Computed values

β-Si3N4(0001) with 6.0 NH2 and 6.0 NH per nm², Cl atom (bonded to Ge; Cl-Ge 2.37 Å; one of 2 alike) of intact adsorbed GeCl4, coverage 0.67 per nm²
functional: r2SCAN ΔSCF on r2SCAN+rVV10 geometries
remark: not checked against measurements; a bond of the surface opens
core-level Cl 2p3/2 binding-energy shift (relative to Cl bonded to Ge in gaseous GeCl4): -4.94 eV
initial-state part of the Cl 2p3/2 shift (relative to Cl bonded to Ge in gaseous GeCl4): -3.67 eV
final-state (screening) part of the Cl 2p3/2 shift (relative to Cl bonded to Ge in gaseous GeCl4): -1.27 eV

reactant complex of the gas-phase reaction Si(CH3)3(N(CH3)2) + Si(O)(OSiH3)2 → Si(CH3)3(OSi(OSiH3)2(N(CH3)2)), singlet; second reactant: a molecular model of a silanone, which is an Si=O; surface modeled: silica
functional: r2SCAN-D4//ωB97X-D3(BJ)
remark: not checked against measurements
enthalpy at 298 K relative to the separated reactants: -173.9 kJ/mol

rupture of the Si–N bond of SiF3-NHSiH3 (a model cluster for silicon nitride) by a water molecule with the aid of ethane-1,2-diamine in aqueous solution, microsolvated by 3 extra waters, 1 mol/L etchant, associative route, not the most favorable path found
functional: r2SCAN-D4/SMD//B3LYP-D4
remark: this method missed its lab check; rough, as a constrained structure stands in for a saddle; ωB97M-V's Si-N barriers are far below those from measured etch rates
Gibbs energy barrier at 25 °C (largest rise from the reactants or any minimum reached first): 49.5 kJ/mol

amorphous In-Ga oxide (In:Ga = 1:1), O atom (bonded to 2 In and 2 Ga at 1.89 to 2.30 Å), defect-free, quenched sample 2
functional: LAK on r2SCAN geometries
remark: such values missed their lab check; a learned potential made the glass
quadrupole coupling C_Q of ¹⁷O: 1.57 MHz

the aqueous cleavage of the Si-O bond of SiF3-OSi(OH)2F (a cluster model of SiO2) by HF2⁻, 3 further explicit waters, etchant at 1 mol/L, associative path
functional: ωB97M-V/SMD//B3LYP-D4
remark: this method missed its lab check; the change with temperature is unreliable
Gibbs energy barrier at 80 °C (largest rise from the reactants or any minimum reached first): 21.2 kJ/mol
log10 of the Eyring rate per bond in s⁻¹ (80 °C, 1 mol/L of etchant): 9.7

SiH2(OH)–Si(SiH3)3 molecule in water, reactant, before attack at the bond written as a dash
functional: ωB97M-V/SMD//B3LYP-D4
Si-Si Wiberg bond order (bond to the leaving group): 0.96
intrinsic atomic orbital charge on the central Si: 0.90 e
intrinsic atomic orbital charge on the leaving Si: -0.23 e
HOMO energy: -9.664 eV
LUMO energy (may be a diffuse state): 0.653 eV

clean Co(0001), reaction [C4H9S]* + HfCl4 → Cl* + [C4H9S]HfCl3 at a full inhibitor layer of butanethiol (bound by BuSH → C4H9S* + ½ H2; 6.1 per nm²), 1.47 nm² slab cell, gas phase at 10 Pa
functional: transition-state theory on rev-vdW-DF2//r2SCAN+rVV10
remark: not checked against measurements; a higher saddle may lie on the way; an inhibitor lifts off the surface, over an unknown barrier; an unconfirmed saddle; with estimated vibrations
Arrhenius activation energy of the reaction from the adsorbed state (250 °C): 2.03 eV
log10 of the rate constant of the reaction from the adsorbed state in s⁻¹ (250 °C): -7.4
log10 of the reverse rate constant in s⁻¹ (250 °C): 0.8
log10 of the reaction probability per collision (250 °C): -22.6

4H-SiC(0001), with one H on each top Si atom, after adsorbing 4.1 HF per nm², in-plane supercell area: 0.98 nm2
functional: r2SCAN+rVV10
remark: a rebuilt layer, which a real surface needn't reach; from a provisional projection; on the hexagonally stacked one of this polytype's two terraces
mean ICOHP of the intact back bonds to Si before the modification (surface C bonded to 1 H of the added atoms): -7.08 eV
mean ICOHP of the intact back bonds to Si after the modification (surface C bonded to 1 H of the added atoms): -7.24 eV

tetragonal lead titanate, Si incorporated on the O sublattice (Si_O), Wyckoff position 1b, coordinated by 1 Ti at an average distance of 1.76 Å, chemical potentials referenced to the elemental phases (Δμi = 0)
functional: r2SCAN with HSE06 band edges
remark: an unsure finite-size correction; not checked against measurements
formation energy with Fermi level in mid gap: 2.62 eV
most stable charge with Fermi level in mid gap: 6 e

otherwise H-covered Si(001)-2×1, reaction BH2* + H* → BH* + H2(g) (elimination from an adsorbed fragment; the group's H leaves with the other site's H) at the two atoms of one dimer (Si-BH2 and Si-H), 2.36 nm² cell
functional: rev-vdW-DF2//r2SCAN+rVV10
remark: not checked against measurements
activation barrier: 2.52 eV

MoCl adsorbed on Mo(321) precovered with 7.2 Cl per nm², 1.11 nm² cell
functional: rev-vdW-DF2
remark: the layer rearranges into a higher form than its reference, and a lower one may exist; an adsorbed state may be short-lived
net Bader charge on the adsorbate: -0.33 e
work function change on adsorption: -0.15 eV
highest harmonic wavenumber of the adsorbate: 282 cm-1

amorphous SiO2 surface with an OH density of 4.1 nm⁻², reaction O-H* + Ru(EtCp)2 → O-Ru(EtCp)* + EtCpH (Ru(EtCp)2 = bis(ethylcyclopentadienyl)ruthenium) at a full inhibitor layer of trimethoxy(phenyl)silane (bound by SiPh(OMe)3 + H* → SiC8H11O2* + CH4O; 2.1 per nm²), less one molecule per cell,, 1.45 nm² slab cell, gas phase at 10 Pa
functional: transition-state theory on optB88-vdW//r2SCAN+rVV10
remark: not checked against measurements; one patch of a glass that a learned potential made; the product can fall back, so it assumes a further step that takes 1 s; the reference layer relaxed to a lower form; the slab has a lower form; with estimated vibrations
log10 of the net rate per site in s⁻¹, ignoring competing reactions (150 °C): -13.4
log10 of the net rate per site in s⁻¹, ignoring competing reactions (250 °C): -13.5
log10 of the net rate per site in s⁻¹, ignoring competing reactions (350 °C): -12.8